DFT results

PBE gives TaNbMoSi6 [P2] a mean density of states in a window of roughly ±0.4 eV centred on E_F of 0.321 states/eV per atom.

PBEsol gives Nb6AlSiC4 [P-6m2] (+1.5% shear strain between [11-20] and [1-100]) a mean density of states in a window of roughly ±0.4 eV centred on E_F of 0.371 states/eV per atom, an energy relative to the unstrained structure of 1.217 meV per atom and a shear stress of 1.925 GPa.